compound & symmetry & system & theory & remark & result \\
\hline
CoNi$_3$Si$_8$ & Pmmm & neutral Ni vacancy defect (Vac$_{\mathrm{Ni}}$) (site 2 of 2), 24-atom supercell & TPSS & - & mean density of states in a window of roughly ±0.4 eV centred on E$_F$ 0.248 states/eV per atom \\
hexagonal NiSe & P63/mmc & - & DFT (PBEsol) & - & mean density of states in a window of roughly ±0.4 eV centred on E$_F$ 0.680 states/eV per atom \\
Fe$_2$CoPt$_3$Ni$_2$ & Fmm2 & - & DFT (PBE) & - & mean density of states in a window of roughly ±0.4 eV centred on E$_F$ 0.926 states/eV per atom; near-E$_F$ spin polarization -49.64 %; largest on-site spin moment 2.890 μB \\
Si$_4$CGe$_3$ & Amm2 & - & optB88-vdW & - & mean density of states in a window of roughly ±0.4 eV centred on E$_F$ 0.139 states/eV per atom \\
WV$_3$O$_8$ & Pmm2 & - & DFT (PBEsol) & - & mean density of states in a window of roughly ±0.4 eV centred on E$_F$ 0.428 states/eV per atom; near-E$_F$ spin polarization 23.10 %; largest on-site spin moment 1.320 μB \\
Zr$_2$OsCu & P4/mmm & neutral Os vacancy defect (Vac$_{\mathrm{Os}}$), 32-atom supercell & DFT (PBE) & - & mean density of states in a window of roughly ±0.4 eV centred on E$_F$ 0.813 states/eV per atom \\
Cu2NiSnSe4 & I-4 & Bi substituting for Sn, 1 in 4 & r2SCAN meta-GGA & - & mean density of states in a window of roughly ±0.4 eV centred on E$_F$ 0.638 states/eV per atom \\
HfWO$_4$ & Cmmm & vanadium-on-W substitution, on 1 of 4 sublattice sites & r2SCAN meta-GGA & - & mean density of states in a window of roughly ±0.4 eV centred on E$_F$ 0.651 states/eV per atom \\
B1 indium phosphide & - & Cd-on-In substitution (Cd$_{\mathrm{In}}$), on 1 of 16 sublattice sites & r2SCAN meta-GGA & doubtful & mean density of states in a window of roughly ±0.4 eV centred on E$_F$ 0.452 states/eV per atom \\
FeNiB$_2$ & I-4m2 & - & DFT (PBEsol) & - & mean density of states in a window of roughly ±0.4 eV centred on E$_F$ 0.550 states/eV per atom; near-E$_F$ spin polarization -40.73 %; largest on-site spin moment 0.909 μB \\
Hf$_2$CSn MAX phase & - & neutral Sn vacancy defect (Vac$_{\mathrm{Sn}}$), 32-atom supercell & DFT (PBEsol) & doubtful & mean density of states in a window of roughly ±0.4 eV centred on E$_F$ 0.421 states/eV per atom \\
TiW & Cmmm & neutral Ti vacancy defect (Vac$_{\mathrm{Ti}}$), 32-atom supercell & DFT (PBE) & - & mean density of states in a window of roughly ±0.4 eV centred on E$_F$ 1.203 states/eV per atom \\
ordered In$_{0.5}$Ga$_{0.5}$ & Pm-3m & Zn-on-Ga substitution (Zn$_{\mathrm{Ga}}$), on 1 of 16 sublattice sites & DFT-LDA & doubtful & mean density of states in a window of roughly ±0.4 eV centred on E$_F$ 0.448 states/eV per atom \\
γ-molybdenum monocarbide & P-6m2 & Fe-on-Mo substitution (Fe$_{\mathrm{Mo}}$), doped with 25% iron & SCAN & - & mean density of states in a window of roughly ±0.4 eV centred on E$_F$ 0.270 states/eV per atom \\
Pb$_2$Si$_2$GeC$_3$ & Fmm2 & - & vdW-DF-cx & - & mean density of states in a window of roughly ±0.4 eV centred on E$_F$ 0.287 states/eV per atom \\
Mo$_3$AlC$_2$ MAX phase & - & Pb-on-Al substitution (Pb$_{\mathrm{Al}}$), doped with 12.5% lead & DFT (PBEsol) & doubtful: the cells may differ in a second way, such as a distortion that only some of them made, so their differences needn't come from the stated change & mean density of states in a window of roughly ±0.4 eV centred on E$_F$ 0.624 states/eV per atom \\
AuAg$_4$In$_3$ & P-6m2 & - & PBE+D4 & - & mean density of states in a window of roughly ±0.4 eV centred on E$_F$ 0.313 states/eV per atom \\
Cu6SeS5 & P3m1 & neutral Cu vacancy (site 6 of 6), 36-atom cell & PW91 & - & mean density of states in a window of roughly ±0.4 eV centred on E$_F$ 0.407 states/eV per atom \\
ω-zirconium & - & - & DFT-LDA & - & mean density of states in a window of roughly ±0.4 eV centred on E$_F$ 1.065 states/eV per atom \\
SnSi4C & P3m1 & neutral Sn-on-Si antisite (next to 1 Si and 3 Sn), under -1.6% of biaxial strain in the (0001) plane (on the ordered crystal's own axes), 24-atom cell & DFT (PBEsol) & - & mean density of states in a window of roughly ±0.4 eV centred on E$_F$ 0.271 states/eV per atom \\
Mo$_3$IrCuAl$_3$ & P3m1 & neutral Cu antisite on the Al site (Cu$_{\mathrm{Al}}$) (next to 3 Al, 3 Cu, 1 Ir and 4 Mo), 32-atom supercell & DFT (PBEsol) & - & mean density of states in a window of roughly ±0.4 eV centred on E$_F$ 0.586 states/eV per atom \\
TiH (titanium monohydride) & Fm-3m & W-on-Ti substitution (W$_{\mathrm{Ti}}$), on 1 of 16 sublattice sites & DFT (PBEsol) & - & mean density of states in a window of roughly ±0.4 eV centred on E$_F$ 0.815 states/eV per atom \\
Co$_2$PtPdSi$_2$ & P-4m2 & Au-on-Pd substitution (Au$_{\mathrm{Pd}}$), on 1 of 4 sublattice sites & DFT (PBE) & - & mean density of states in a window of roughly ±0.4 eV centred on E$_F$ 0.470 states/eV per atom \\
W & Im-3m & - & SCAN & - & mean density of states in a window of roughly ±0.4 eV centred on E$_F$ 0.415 states/eV per atom \\
RuCoAl$_2$ & R-3m & Pd-on-Co substitution (Pd$_{\mathrm{Co}}$), on 1 of 8 sublattice sites & DFT (PBEsol) & - & mean density of states in a window of roughly ±0.4 eV centred on E$_F$ 0.567 states/eV per atom \\
Pb$_2$Si$_4$C$_3$Ge$_3$ & Cm & - & DFT (PBE) & - & mean density of states in a window of roughly ±0.4 eV centred on E$_F$ 0.285 states/eV per atom \\
Hf$_5$N$_5$O$_2$ & C2/m & neutral N vacancy defect (Vac$_{\mathrm{N}}$) (site 2 of 3), 36-atom supercell & optB88-vdW & - & mean density of states in a window of roughly ±0.4 eV centred on E$_F$ 0.138 states/eV per atom \\
NbMo$_2$ & Fmmm & Ta-on-Nb substitution (Ta$_{\mathrm{Nb}}$), doped with 25% tantalum & DFT (PBE) & - & mean density of states in a window of roughly ±0.4 eV centred on E$_F$ 0.615 states/eV per atom \\
Nb2WCN2 & Amm2 & neutral W vacancy, 30-atom cell & RPBE & - & mean density of states in a window of roughly ±0.4 eV centred on E$_F$ 0.321 states/eV per atom \\
VW3Ge2Si6 & C2/m & Ga substituting for Si (next to 1 Ge, 4 Si, 3 V and 2 W), 1 in 18 & DFT (PBEsol) & - & mean density of states in a window of roughly ±0.4 eV centred on E$_F$ 0.281 states/eV per atom \\
ThRu2 & I41/amd & Pt substituting for Ru, under +1% of biaxial strain in the (001) plane, 1 in 16 & DFT (PBEsol) & - & mean density of states in a window of roughly ±0.4 eV centred on E$_F$ 1.088 states/eV per atom \\
Si$_5$C$_3$Ge$_2$ & I-4m2 & - & DFT-LDA & - & mean density of states in a window of roughly ±0.4 eV centred on E$_F$ 0.163 states/eV per atom \\